PBEsol + non-self-consistent spin-orbit coupling on rescaled r2SCAN geometries gives an unsupported (001) film with a thickness of 1.17 nm, made of tetragonal TaAs (I41md) (8 atomic layers thick, inequivalent surfaces, Ta-terminated top covered by an ordered hydrogen overlayer at 8.4 atoms nm⁻², T = 300 K, current ∥ the less conductive in-plane ⟨100⟩ axis) (remark: not checked against measurements) a ballistic conductance per width of 4.50 G₀/nm, a ballistic conductance per cross-sectional area of 0.299 ×10¹⁵ S/m², a ratio to the bulk's ballistic conductance per area of 9.06 and a ratio to the bulk's conductivity (at the same constant relaxation time) of 6.34.

r²SCAN predicts that an unsupported (10-11) film with a thickness of 1.78 nm, made of hexagonal Ti (P63/mmc) (16 atomic layers, both surfaces Ti-terminated and cleaved 0.37 Å above the next layer, T = 300 K, transport along [11-2-3]) (remark: not checked against measurements; magnetic here, unlike the bulk, perhaps spuriously; functionals differ widely on its moments) has a ballistic conductance per width (Fermi level shifted by -0.2 eV) of 9.51 G₀/nm, a ballistic conductance per width (Fermi level shifted by -0.1 eV) of 8.53 G₀/nm, a ballistic conductance per width (Fermi level shifted by +0.1 eV) of 8.88 G₀/nm and a ballistic conductance per width (Fermi level shifted by +0.2 eV) of 10.8 G₀/nm.

RPBE on rescaled r2SCAN geometries predicts that a free-standing 3.06 nm thick (100) film of RuSi (Pm-3m) (21 atomic layers, both faces Si-terminated, 300 K, current along [010]) (remark: not checked against measurements) has a ballistic conductance per width of 19.7 G₀/nm, a ballistic conductance per cross-sectional area of 0.494 ×10¹⁵ S/m², a ratio to the bulk's ballistic conductance per area of 1.11 and a ratio to the bulk's conductivity (at the same constant relaxation time) of 0.687.

r²SCAN gives an unsupported (110) film with a thickness of 1.12 nm, made of cubic W (Im-3m) (slab of 5 atomic layers, ordered Cl adlayer (7 atoms/nm²) on the top surface, 300 K, transport along [001]) (remark: not checked against measurements; the adsorbed atoms are so close that they probably repel and overlap) a ballistic conductance per width (Fermi level shifted by -0.2 eV) of 12.1 G₀/nm, a ballistic conductance per width (Fermi level shifted by -0.1 eV) of 12.0 G₀/nm, a ballistic conductance per width (Fermi level shifted by +0.1 eV) of 11.9 G₀/nm and a ballistic conductance per width (Fermi level shifted by +0.2 eV) of 12.9 G₀/nm.

RPBE on rescaled r2SCAN geometries predicts that an unsupported (10-10) film with a thickness of 1.68 nm, made of hexagonal Pd2Si (P-62m) (21 atomic planes, Pd termination top and bottom, bulk-truncated d12(Pd–Si) = 0.34 Å, 300 K, I ∥ [0001]) (remark: not checked against measurements) has a ballistic conductance per width of 7.40 G₀/nm, a ballistic conductance per cross-sectional area of 0.336 ×10¹⁵ S/m², a ratio to the bulk's ballistic conductance per area of 0.708 and a ratio to the bulk's conductivity (at the same constant relaxation time) of 0.500.

RPBE on rescaled r2SCAN geometries gives an unsupported (100) film with a thickness of 1.1 nm, made of cubic TaN (Fm-3m) (conduction along [011] at 300 K, 5 atomic planes thick) (remark: not checked against measurements) a ballistic conductance per width (Fermi level shifted by -0.2 eV) of 15.8 G₀/nm, a ballistic conductance per width (Fermi level shifted by -0.1 eV) of 16.1 G₀/nm, a ballistic conductance per width (Fermi level shifted by +0.1 eV) of 16.6 G₀/nm and a ballistic conductance per width (Fermi level shifted by +0.2 eV) of 16.2 G₀/nm.

r²SCAN gives an unsupported (001) film with a thickness of 0.55 nm, made of orthorhombic ZrSi2 (Cmcm) (conduction along [100] at 300 K, 3 atomic planes thick) (remark: not checked against measurements) a ballistic conductance per width of 5.15 G₀/nm, a ballistic conductance per cross-sectional area of 0.726 ×10¹⁵ S/m², a ratio to the bulk's ballistic conductance per area of 2.19 and a ratio to the bulk's conductivity (at the same constant relaxation time) of 1.96.

RPBE on rescaled r2SCAN geometries predicts that an unsupported (100) film with a thickness of 1.8 nm, made of cubic HfN (Fm-3m) (conduction along [001] at 300 K, 8 atomic planes thick) (remark: not checked against measurements) has a ballistic conductance per width (Fermi level shifted by -0.2 eV) of 20.6 G₀/nm, a ballistic conductance per width (Fermi level shifted by -0.1 eV) of 20.6 G₀/nm, a ballistic conductance per width (Fermi level shifted by +0.1 eV) of 20.8 G₀/nm and a ballistic conductance per width (Fermi level shifted by +0.2 eV) of 21.4 G₀/nm.

PBEsol + non-self-consistent spin-orbit coupling on rescaled r2SCAN geometries predicts that an unsupported (100) film with a thickness of 2.29 nm, made of cubic ZrN (Fm-3m) (conduction along [011] at 300 K, 10 atomic planes thick) (remark: not checked against measurements) has a ballistic conductance per width of 31.1 G₀/nm, a ballistic conductance per cross-sectional area of 1.06 ×10¹⁵ S/m², a ratio to the bulk's ballistic conductance per area of 0.930 and a ratio to the bulk's conductivity (at the same constant relaxation time) of 0.839.

PBEsol on rescaled r2SCAN geometries predicts that an unsupported (111) film with a thickness of 3.01 nm, made of tetragonal TiAl (P4/mmm) (hkl and uvw in the 4-atom cell basis, number of atomic layers = 13, temperature 300 K, transport direction [1-10]) (remark: not checked against measurements; functionals differ widely on its moments) has a ballistic conductance per width of 23.0 G₀/nm, a ballistic conductance per cross-sectional area of 0.597 ×10¹⁵ S/m², a ratio to the bulk's ballistic conductance per area of 0.672, a ratio to the bulk's conductivity (at the same constant relaxation time) of 0.485 and a share of the ballistic conductance in the majority spin channel of 48 %.

PBEsol on rescaled r2SCAN geometries gives an unsupported (110) film with a thickness of 0.48 nm, made of cubic ScAl (Pm-3m) (conduction along [1-10] at 300 K, 2 atomic planes thick) (remark: not checked against measurements) a ballistic conductance per width (Fermi level shifted by -0.2 eV) of 3.63 G₀/nm, a ballistic conductance per width (Fermi level shifted by -0.1 eV) of 4.17 G₀/nm, a ballistic conductance per width (Fermi level shifted by +0.1 eV) of 4.12 G₀/nm and a ballistic conductance per width (Fermi level shifted by +0.2 eV) of 3.56 G₀/nm.

PBEsol on rescaled r2SCAN geometries predicts that an unsupported (010) film with a thickness of 4.28 nm, made of orthorhombic TiSi2 (Cmcm) (31 atomic planes, Si termination top and bottom, bulk-truncated d12(Si–Ti) = 1.99 Å, 300 K, I ∥ [001]) (remark: not checked against measurements) has a ballistic conductance per width of 22.7 G₀/nm, a ballistic conductance per cross-sectional area of 0.413 ×10¹⁵ S/m², a ratio to the bulk's ballistic conductance per area of 1.08 and a ratio to the bulk's conductivity (at the same constant relaxation time) of 0.938.

r2SCAN on rescaled PBEsol geometries predicts that an unsupported (111) film with a thickness of 0.4 nm, made of cubic Ni (Fm-3m) (conduction along [1-21] at 300 K, 2 atomic planes thick) (remark: not checked against measurements) has a ballistic conductance per width (Fermi level shifted by -0.2 eV) of 6.96 G₀/nm, a ballistic conductance per width (Fermi level shifted by -0.1 eV) of 7.35 G₀/nm, a ballistic conductance per width (Fermi level shifted by +0.1 eV) of 8.40 G₀/nm and a ballistic conductance per width (Fermi level shifted by +0.2 eV) of 9.03 G₀/nm.

PBEsol on rescaled r2SCAN geometries predicts that an unsupported (001) film with a thickness of 1.14 nm, made of tetragonal TaP (I41md) (8 atomic layers thick, inequivalent surfaces, Ta-terminated top covered by an ordered nitrogen overlayer at 9 atoms nm⁻², T = 300 K, current ∥ the less conductive in-plane ⟨100⟩ axis) (remark: not checked against measurements) has a ballistic conductance per width (Fermi level shifted by -0.2 eV) of 7.50 G₀/nm, a ballistic conductance per width (Fermi level shifted by -0.1 eV) of 6.54 G₀/nm, a ballistic conductance per width (Fermi level shifted by +0.1 eV) of 3.89 G₀/nm and a ballistic conductance per width (Fermi level shifted by +0.2 eV) of 3.01 G₀/nm.

PBEsol on rescaled r2SCAN geometries predicts that a free-standing 1.13 nm thick (112) film of NbAs (I41md) (10 atomic layers, unlike faces with the top one Nb-terminated, with 3.2 H atoms/nm² adsorbed in an ordered layer on the top face, 300 K, current along [1-10]) (remark: not checked against measurements; functionals differ widely on its moments) has a ballistic conductance per width (Fermi level shifted by -0.2 eV) of 1.80 G₀/nm, a ballistic conductance per width (Fermi level shifted by -0.1 eV) of 2.66 G₀/nm, a ballistic conductance per width (Fermi level shifted by +0.1 eV) of 3.35 G₀/nm and a ballistic conductance per width (Fermi level shifted by +0.2 eV) of 2.37 G₀/nm.

r²SCAN predicts that a free-standing 1.19 nm thick (111) film of Ag (Fm-3m) (5 atomic layers, with 6.9 F atoms/nm² adsorbed in an ordered layer on the top face, 300 K, current along [10-1]) (remark: not checked against measurements) has a ballistic conductance per width of 10.0 G₀/nm, a ballistic conductance per cross-sectional area of 0.654 ×10¹⁵ S/m², a ratio to the bulk's ballistic conductance per area of 0.720, a ratio to the bulk's conductivity (at the same constant relaxation time) of 0.564 and a ratio to the clean film's ballistic conductance (along the same crystal direction) of 0.702.

PBEsol on rescaled r2SCAN geometries predicts that an unsupported (100) film with a thickness of 0.84 nm, made of orthorhombic PtSi (Pnma) (12 atomic planes, Si termination top and bottom, bulk-truncated d12(Si–Pt) = 0.96 Å, 300 K, I ∥ [001]) (remark: not checked against measurements) has a ballistic conductance per width (Fermi level shifted by +0.2 eV) of 4.16 G₀/nm.

PBEsol on rescaled r2SCAN geometries predicts that an unsupported (110) film with a thickness of 3.95 nm, made of cubic Ir (Fm-3m) (conduction along [1-10] at 300 K, 29 atomic planes thick) (remark: not checked against measurements; a lower magnetic state may have been missed) has a ballistic conductance per width (Fermi level shifted by -0.2 eV) of 77.4 G₀/nm, a ballistic conductance per width (Fermi level shifted by -0.1 eV) of 78.0 G₀/nm, a ballistic conductance per width (Fermi level shifted by +0.1 eV) of 82.0 G₀/nm and a ballistic conductance per width (Fermi level shifted by +0.2 eV) of 84.3 G₀/nm.

r2SCAN on rescaled PBEsol geometries gives an unsupported (11-20) film with a thickness of 1.1 nm, made of hexagonal Co (P63/mmc) (conduction along [1-100] at 300 K, 9 atomic planes thick) (remark: not checked against measurements; a lower magnetic state may have been missed) a ballistic conductance per width of 13.0 G₀/nm, a ballistic conductance per cross-sectional area of 0.905 ×10¹⁵ S/m², a ratio to the bulk's ballistic conductance per area of 0.879, a ratio to the bulk's conductivity (at the same constant relaxation time) of 0.822 and a share of the ballistic conductance in the majority spin channel of 53 %.

RPBE on rescaled r2SCAN geometries predicts that a free-standing 3.02 nm thick (0001) film of MoP (P-6m2) (19 atomic layers, both faces Mo-terminated, with 5.5 O atoms/nm² adsorbed in an ordered layer on the top face, 300 K, current along [11-20]) (remark: not checked against measurements) has a ballistic conductance per width (Fermi level shifted by -0.2 eV) of 20.3 G₀/nm, a ballistic conductance per width (Fermi level shifted by -0.1 eV) of 21.3 G₀/nm, a ballistic conductance per width (Fermi level shifted by +0.1 eV) of 20.1 G₀/nm and a ballistic conductance per width (Fermi level shifted by +0.2 eV) of 19.6 G₀/nm.

PBEsol + non-self-consistent spin-orbit coupling on rescaled r2SCAN geometries predicts that an unsupported (111) film with a thickness of 1.19 nm, made of cubic Au (Fm-3m) (slab of 5 atomic layers, ordered H adlayer (6.8 atoms/nm²) on the top surface, 300 K, transport along [10-1]) (remark: not checked against measurements) has a ballistic conductance per width of 10.3 G₀/nm, a ballistic conductance per cross-sectional area of 0.675 ×10¹⁵ S/m², a ratio to the bulk's ballistic conductance per area of 0.736, a ratio to the bulk's conductivity (at the same constant relaxation time) of 0.568 and a ratio to the clean film's ballistic conductance (along the same crystal direction) of 0.712.

RPBE on rescaled r2SCAN geometries gives an unsupported (111) film with a thickness of 1.1 nm, made of cubic OsSi (Pm-3m) (13-atomic-layer slab, Si termination on both surfaces, 300 K, current ∥ [10-1]) (remark: not checked against measurements) a ballistic conductance per width of 8.43 G₀/nm, a ballistic conductance per cross-sectional area of 0.586 ×10¹⁵ S/m², a ratio to the bulk's ballistic conductance per area of 1.22 and a ratio to the bulk's conductivity (at the same constant relaxation time) of 0.838.

r²SCAN predicts that a free-standing 3.07 nm thick (111) film of Al3Sc (Pm-3m) (13 atomic layers, with 3.5 O atoms/nm² adsorbed in an ordered layer on the top face, 300 K, current along [10-1]) (remark: not checked against measurements) has a ballistic conductance per width (Fermi level shifted by -0.2 eV) of 15.3 G₀/nm, a ballistic conductance per width (Fermi level shifted by -0.1 eV) of 14.7 G₀/nm, a ballistic conductance per width (Fermi level shifted by +0.1 eV) of 13.8 G₀/nm and a ballistic conductance per width (Fermi level shifted by +0.2 eV) of 14.0 G₀/nm.

RPBE on rescaled r2SCAN geometries predicts that a free-standing 0.83 nm thick (10-10) film of Al3Ir (P63/mmc) (7 atomic layers, both faces Al-terminated, 300 K, current along [0001]) (remark: not checked against measurements) has a ballistic conductance per width (Fermi level shifted by -0.2 eV) of 2.83 G₀/nm, a ballistic conductance per width (Fermi level shifted by -0.1 eV) of 2.27 G₀/nm, a ballistic conductance per width (Fermi level shifted by +0.1 eV) of 1.39 G₀/nm and a ballistic conductance per width (Fermi level shifted by +0.2 eV) of 2.48 G₀/nm.